DFT results

wurtzite AlN [P63mc], Zr on Al's site next to a vacancy of N, charge 0, spin 1, about Cs symmetry, nucleus: N with 4 Al at 1.88 to 1.92 Å, 3.64 Å from the atom with the most spin, mean of 2 alike
functional: PBEsol on HSE06 geometries
isotropic hyperfine parameter A$_{iso}$ of ¹⁴N: 7.78 MHz
axial part b of the ¹⁴N hyperfine interaction (A∥ = a$_{iso}$ + 2b): 1.04 MHz
e²Qq/h (¹⁴N): 0.19 MHz
Voronoi spin population of the atom: 0.047 electrons

β-Si3N4 [P63/m], Mg on Si's site next to P on Si's site, charge 0, spin 1/2, about C1 symmetry, nucleus: N with 2 Si at 1.74 Å and 1 Mg at 2.00 Å, with the most spin
functional: PBEsol on HSE06 geometries
isotropic hyperfine parameter A$_{iso}$ of ¹⁴N: 13.6 MHz
axial part b of the ¹⁴N hyperfine interaction (A∥ = a$_{iso}$ + 2b): 25.4 MHz
e²Qq/h (¹⁴N): 3.23 MHz
Voronoi spin population of the atom: 0.531 electrons

hexagonal gallium nitride, Mn$_{Ga}$-V$_{Ga}$, charge -2, spin 3/2, about Cs symmetry, nucleus: N with 1 Mn at 1.72 Å and 2 Ga at 1.94 Å, 1.72 Å from the atom with the most spin
functional: HSE06
remark: may be spin-contaminated
isotropic hyperfine parameter A$_{iso}$ of ¹⁴N: -9.68 MHz
axial part b of the ¹⁴N hyperfine interaction (A∥ = a$_{iso}$ + 2b): -4.32 MHz
e²Qq/h (¹⁴N): -1.25 MHz
electric field gradient asymmetry parameter: 0.83
Voronoi spin population of the atom: -0.364 electrons
local s-channel spin population (PAW-sphere projection): -0.015 electrons

BN [F-43m], vacancy of B next to interstitial H, charge 0, spin 1, about C3v symmetry, nucleus: N with 3 B at 1.51 to 1.53 Å, with the most spin, mean of 3 alike
functional: DD-PBE0 on HSE06 geometries
isotropic hyperfine parameter A$_{iso}$ of ¹⁴N: 20.9 MHz
axial part b of the ¹⁴N hyperfine interaction (A∥ = a$_{iso}$ + 2b): 14.0 MHz
e²Qq/h (¹⁴N): 1.73 MHz
Voronoi spin population of the atom: 0.512 electrons